Calculated properties

the gas-phase dissociation CHF2O → COF2 + H, parent molecule: difluoromethoxy radical; CCSD(T)//ωB97X-D3(BJ) (remark: not checked against measurements); bond dissociation energy at 0 K 0.15 eV
non-polar orthorhombic (Pbcn) HfO2 with Ti on 18.8% of the cation sites, stress-free, one quasi-random Hf26Ti6O64 cell; DFT (LDA) (remark: not checked against measurements); smallest pseudocubic lattice constant 4.818 angstrom; length of the middle pseudocubic axis 5.085 angstrom; largest of the three pseudocubic cell lengths 5.605 angstrom
NH₂ on Pt(111), 1.29 nm² cell; optB88-vdW//rev-vdW-DF2 (remark: the surface itself rearranges; at best metastable in rev-vdW-DF2); integral formation energy per adsorbate at 14.0 nm⁻², NH₃(g)/H₂(g) references 0.70 eV
amorphous-phase Ga₂O₃, O atom (bonded to 3 Ga; 2.50 Å from the defect) (the higher in coupling of 2 such) at interstitial H (charge -1; as H on metal; nearest metals Ga at 1.5 Å, Ga at 1.9 Å, Ga at 2.9 Å, Ga at 3.2 Å and Ga at 3.3 Å); LAK on r²SCAN geometries (remark: such values missed their lab check; a learned potential made the glass; usually not the lowest form at this charge); electric quadrupole coupling constant C_Q of the O-17 nucleus 6.03 MHz
gaseous ZrCl2I, name: dichloroiodozirconium; r²SCAN-D4//ωB97X-D3(BJ) (remark: not checked against measurements; probably a little low, as the bonds to iodine come out too short); vertical electron affinity EA_v 1.25 eV
ZrO₂:In (Pca2₁, 6.25% cation-site substitution, 1.56% of O sites vacant for charge balance), (001) film at +2% biaxial strain, one quasi-random Zr30In2O63 cell; HSE06 on r²SCAN+rVV10 geometries (remark: not checked against measurements); calculated bandgap (counting any defect levels) 4.9 eV
dissociation of adsorbed N₂H₄ into 2 adsorbed NH₂ on Mo(110) at a Br precoverage of 6.2 nm⁻², 1.12 nm² cell; rev-vdW-DF2; TS bond distance of the cleaving N–N bond 1.87 angstrom; rigid-slab imaginary frequency at the first-order saddle point, given as a positive number 546 cm⁻¹; Bader charge on the adsorbate in the transition state (net) -0.22 e; E_ZPE(TS) − E_ZPE(IS) -0.12 eV
dissociative electron ionisation of an isolated Co(PF₃)₃ molecule into Co(PF₃)₂⁺, neutral PF₃ and 2 outgoing electrons; r²SCAN-D4//ωB97X-D3(BJ) (remark: not checked against measurements); 0 K thermochemical limit for the reaction 8.70 eV
OH-terminated amorphous HfO₂ (6.7 OH nm⁻²), reaction HfCp(NMe2)3 → HfCp(NMe2)3* (between the inhibitors; HfCp(NMe2)3 = (cyclopentadienyl)tris(dimethylamido)hafnium) at a full inhibitor layer of 1,3-dimethylimidazol-2-ylidene (bound by IMe + H* → C5H9N2*; 0.8 per nm²), 1.19 nm² cell, gas at 10 Pa; transition-state theory on optB88-vdW//r²SCAN+rVV10 (remark: not checked against measurements; from a constrained structure, not a true saddle; one patch of a glass that a learned potential made; the top may be a constrained point on the way into the layer; with estimated vibrations); log10[k(250 °C)/s⁻¹] for the adsorbed precursor state reacting 9.6
hexagonal GaN, platinum at the gallium position, net spin 1 μB at charge +2 and 2 μB at charge +1; DFT-HSE06 (remark: such values missed their lab check); spectral width of the emission at T = 0 K (e⁻ capture, initial q = +2) 0.37 eV
InGaZnO₄ (indium gallium zinc oxide) in P2/m, complex formed by lithium at the zinc position and hydrogen in an interstitial position, Ga and Zn ordered in rows, charge +1, spin 1/2, about C1 symmetry, nucleus: In with 6 O at 2.14 to 2.29 Å and 1 H at 2.41 Å, 4.75 Å from the atom with the most spin; DFT-HSE06; ¹¹⁵In nuclear quadrupole coupling constant 200 MHz; η 0.45; spin density integrated over the atom's Voronoi cell 0.000 electrons; PAW-sphere s spin population of the atom -0.001 electrons; d contribution to the site's PAW-sphere spin magnetisation 0.001 electrons
isolated system of two neutral iron atoms, lowest electronic state found; scalar-relativistic r²SCAN; energy spacing of the two most stable electronic configurations identified at an interatomic distance of 1.4 Å 0.34 eV; energy spacing of the two most stable electronic configurations identified at an interatomic distance of 1.5 Å 0.54 eV; energy spacing of the two most stable electronic configurations identified at an interatomic distance of 1.6 Å 0.26 eV; energy spacing of the two most stable electronic configurations identified at an interatomic distance of 1.8 Å 0.33 eV; energy spacing of the two most stable electronic configurations identified at an interatomic distance of 2 Å 0.28 eV
reaction Ir(Cp)* → Ir* + (Cp)* on Al/Ir-terminated IrAl(110); optB88-vdW//rev-vdW-DF2 (remark: the same calculation in rev-vdW-DF2 missed its lab check; DFT didn't follow the whole path); forward activation barrier from the adsorbed reactant 1.49 eV
a bilayer of α-In2Se3 (fourfold side down) on α-In2Se3 (fourfold side up) sliding from AcBbA BcCaB to AcBbA CaAbC stacking, under a vertical pressure of 0.5 GPa, sites lettered from the bottom, anions in capitals; optB86b-vdW (remark: not checked against measurements; a layer's own planes slip at some shifts, so it may keep its form only by symmetry); a (fixed at the monolayer value) 4.047 angstrom; change in the potential step ΔV = V(vacuum above) − V(vacuum below) 25.3 mV; switchable 2D polarization (half the absolute change in out-of-plane dipole moment per unit area) 0.112 pC/m
zinc-blende GaAs, silicon at the arsenic position, charge -1, atom: Ga with 1 Si at 2.37 Å and 3 As at 2.47 Å, 2.4 Å from the defect; HSE06 ΔSCF on r²SCAN geometries (remark: such values missed their lab check, which had only other elements; one k-point can split like atoms by about 0.3 eV); ΔE_B(Ga 2p) relative to the perfect crystal -0.62 eV
C in Fd-3m, N on C's site at the 30° Shockley partial, Burgers vector 1/6⟨112⟩, line along ⟨110⟩, glide plane (111), core structure: glide set, with its core atoms paired along the line, one defect per 10.1 Å of line; DFT-r2SCAN (remark: not checked against measurements); core-site defect level (+1/0) above bulk E_v 0.61 eV; core-site defect level (0/-1) above bulk E_v 2.88 eV; ε(+1/0) − E_VBM in the bulk 2.80 eV; ε(0/-1) − E_VBM in the bulk 4.00 eV
dissociative electron ionisation of an isolated TeO(OH)₂ molecule into TeO(OH)⁺, neutral OH and 2 outgoing electrons; r²SCAN-D4//ωB97X-D3(BJ) (remark: not checked against measurements); 0 K thermochemical limit for the reaction 11.82 eV
CH₃CH(ads) → CH₂CH(ads) + H(ads) on the Co(0001) surface; optB88-vdW//rev-vdW-DF2 (remark: the same calculation in rev-vdW-DF2 missed its lab check); forward activation barrier from the adsorbed reactant 0.47 eV
brookite TiO2 with 2 Gd for Ti and 1 O vacancy in 16 formula units, lowest arrangement found, stress-free; DFT-PBEsol (remark: the same calculation in r2SCAN+rVV10 missed its lab check; the rutile cell is partly reconstructed; the rutile cell can't hold a distortion that may lower it; the brookite cell is partly reconstructed; these methods wrongly put other TiO2 phases below rutile; the brookite cell's phonons weren't tested); ΔE_tot w.r.t. the rutile-type phase -57.8 meV per formula unit
Cu in Fm3̄m, Bᵢ migration, at the highest saddle for diffusion in three dimensions, B next to 6 Cu; DFT-r2SCAN (remark: rough, from a coarse k-mesh); relaxation volume ΔV_rel 12.4 Å³
amorphous InGaZnO_x (In/Ga/Zn molar ratio 1/4/1), In atom (with a share of the trapped electrons; neighbours O at 2.13, 2.18, 2.20 and 2.26 Å; nearest metal Ga at 2.65 Å; 4.54 Å from the defect) at interstitial H (charge -1; as a hydroxyl; nearest metals Ga at 2.4 Å, In at 2.4 Å, Ga at 2.6 Å, Ga at 2.7 Å and Ga at 3.3 Å); DFT-r2SCAN (remark: a learned potential made the glass; metals trap two of the electrons, and in HSE06 such forms are almost never as stable as charge +1; includes a lasting rearrangement of the glass); increase in s-electron count within the atomic sphere relative to the same atom without the defect 0.10
substitutional C at the Si site 0.4 Å below the Sc-terminated ScSi(010) surface, axes c < a < b; r²SCAN+rVV10 on rescaled rev-vdW-DF2 geometries (remark: the same calculation in rev-vdW-DF2 missed its lab check on pure metals); E_sub (C from CH₄(g) − 2 H₂(g), Si to Si(s)) 3.50 eV
gas-phase reaction Zr(NEtMe)4 + H2O → Zr(NEtMe)3(OH) + HNEtMe; transition-state theory on r²SCAN-D4//PBE0-D3(BJ) (remark: not checked against measurements; the reactants first form a complex; the barrier from the reactants' complex may be much higher); lg(k′/s⁻¹) at 200 °C and 100 Pa coreactant partial pressure, pseudo-first-order 5.2; lg(k′/s⁻¹) at 300 °C and 100 Pa coreactant partial pressure, pseudo-first-order 4.6; lg(k′/s⁻¹) at 400 °C and 100 Pa coreactant partial pressure, pseudo-first-order 4.2
methylated amorphous SiO2 (a model of SiOCH), with 2.8 Si-CH3 and 1.4 OH per nm², carrying the product of O-H* + Ru(EtCp)(dmpd) → O-Ru(EtCp)* + Hdmpd, H2 adsorbed, 1.45 nm² cell, gas at 10 Pa; transition-state theory on HSE06-D3(BJ)//r²SCAN+rVV10 (remark: not checked against measurements; one patch of a glass that a learned potential made; the precursor's own reaction is doubtful; the slab may have a lower form); log10(θ) at adsorption-desorption equilibrium for the intact molecule, 250 °C, reactions ignored -5.9
the reaction Rh(EtCp)(CO)2* → Rh(EtCp)(CO)* + CO* on Rh(111); harmonic transition-state theory on rev-vdW-DF2 (remark: this method missed its lab check on barriers; it probably has a faster way to split); log10(k_f/s⁻¹) at 200 °C 12.6; log10(k_f/s⁻¹) at 300 °C 12.6; log10(k_f/s⁻¹) at 400 °C 12.7; log10 of the reverse rate constant in s⁻¹ at 300 °C, per site at unit coverages 7.4; common logarithm of the reaction probability per molecule striking the surface from the gas at 300 °C 0.0
MoSi2 in I4/mmm, Pt migration by the interstitial mechanism; RPBE on r²SCAN geometries (remark: not checked against measurements; may not be converged with the cell's size); solution energy at the highest saddle point, relative to bulk Pt 6.75 eV
short-circuited NiAl(110)/wurtzite GaN(0001)/NiAl(110) capacitor, 8 cation planes thick, CsCl-type NiAl strained to fit the film, abrupt single-domain model; LDA on r²SCAN+rVV10 geometries (remark: not checked against measurements; a band edge is near the Fermi level in r2SCAN+rVV10, so carriers may spill into the film); out-of-plane internal field E_int in the film (positive if parallel to the polarization) 4.2 MV/cm
pair of neutral Sb and Bi atoms in vacuum, lowest electronic state found, head-on collision, by centre-of-mass energy; scalar-relativistic MP2 (remark: not checked against measurements; lacks spin-orbit coupling, which matters here); apsis of the collision at 1 eV 2.072 angstrom; apsis of the collision at 3 eV 1.990 angstrom; apsis of the collision at 10 eV 1.817 angstrom; apsis of the collision at 30 eV 1.589 angstrom; apsis of the collision at 100 eV 1.303 angstrom
the second transition state in the aqueous cleavage of the Si-As bond of Si(OH)3-AsH2 (a cluster model of arsenic-doped silicon) by water, 3 further explicit waters, in pure water, associative path; at this point: Si-As breaks; ωB97M-V/SMD//B3LYP-D4; Si-As Wiberg bond order (bond to the leaving group) 0.21; IAO partial charge of the central Si 1.88 e; IAO partial charge of the leaving arsenic atom -0.63 e
shorted parallel-plate capacitor made of (0001)-oriented WZ AlN and (111)-oriented, titanium-terminated TiN electrodes, 16 cation planes thick, rock-salt TiN strained to fit the film, abrupt single-domain model; RPBE on r²SCAN+rVV10 geometries (remark: the same calculation in r2SCAN+rVV10 missed its lab check; sensitive to spin; includes any change in the interface's bonding); change in electron barrier height on polarisation reversal (pointing away from the electrode minus towards it) -0.33 eV
one Li atom on free-standing monolayer 1H-MoS2 with a vacancy of one Mo and all its six S neighbours, where it lands; r²SCAN+rVV10; net Bader charge of Li 0.89 e; Hirshfeld moment on Li 0.06 μ_B; total magnetisation 5 μ_B; r_min(Li–Mo) 3.26 angstrom
wurtzite GaN alloyed with Zn and Hf at 16.7% and 16.7% of the cation sites, respectively, stress-free, one quasi-random Ga32Zn8Hf8N48 cell; r²SCAN+rVV10; mean Bader charge on Ga atoms 1.65 e; mean Bader charge on Zn atoms 1.11 e; mean Bader charge on Hf atoms 2.33 e; mean Bader charge on N atoms -1.68 e